Simulation summary

Calculations on the Co-Ag compound CoAg$_3$ [#25] (+1.5% [100] uniaxial strain) with DFT-PBEsol yield a longest Co bond length in the first coordination shell of 2.798 Å and a mean lateral strain ε$_{lat}$ of -0.509 %.

With DFT (LDA), we obtain for La2Co3Cu3 [Pmmm] (+2.4% biaxial strain in the (001) plane) a longest Co bond length in the first coordination shell of 2.911 Å.

With DFT-PBE, we obtain for RhCo3 [Pmm2] (-1.5% uniaxial strain along [001]) a longest Co bond length in the first coordination shell of 2.613 Å and a mean lateral strain ε$_{lat}$ of 0.454 %.

Calculations on Co4Pd [Cmcm] (-3% uniaxial strain along [100]) with DFT-PBE yield a longest Co bond length in the first coordination shell of 2.825 Å and a mean lateral strain ε$_{lat}$ of 0.953 %.

With DFT-PBE, we obtain for safflorite (CoAs$_2$) [#58] (+2% [100] uniaxial strain) a longest Co bond length in the first coordination shell of 2.383 Å and a mean lateral strain ε$_{lat}$ of -0.720 %.

With DFT-PBEsol, we obtain for the Ti-Nb-Co compound Ti$_3$NbCo$_{12}$ [#65] (at 10 gigapascals) a longest Co bond length in the first coordination shell of 2.493 Å and a change in cell volume of -3.673 %.

Calculations on the W-Mo-Co-Al compound WMoCo$_2$Al$_4$ [#25] ((001)-plane biaxial strain: +0.5%) with DFT-PBE (remark: not the ground state) yield a longest Co bond length in the first coordination shell of 2.935 Å and a lattice strain Δd/d$_0$ of the (001) planes of -0.486 %.

Calculations on FeCoPtNi [Pmmm] (-0.8% biaxial strain in the (010) plane) with DFT-PBEsol yield a longest Co bond length in the first coordination shell of 2.580 Å and a lattice strain Δd/d$_0$ of the (010) planes of 0.950 %.

Calculations on Co3Ni5Si8 [Pm] (-2% uniaxial strain along [001]) with DFT-PBE yield a longest Co bond length in the first coordination shell of 2.727 Å and a mean lateral strain ε$_{lat}$ of 0.962 %.

With DFT-PBEsol, we obtain for the Co-Al compound CoAl [#8] ((010)-plane biaxial strain: +2%) a longest Co bond length in the first coordination shell of 2.923 Å and a lattice strain Δd/d$_0$ of the (010) planes of -1.465 %.

Calculations on the Co-Ti-Al compound Co$_2$TiAl$_4$ [#8] (-2.25% [001] uniaxial strain) with DFT-r2SCAN yield a longest Co bond length in the first coordination shell of 3.136 Å and a mean lateral strain ε$_{lat}$ of 0.791 %.

With DFT-PBE, we obtain for the Co-Ni-Cu compound CoNiCu$_2$ [#25] (+1.5% [001] uniaxial strain) a longest Co bond length in the first coordination shell of 2.563 Å and a mean lateral strain ε$_{lat}$ of -0.437 %.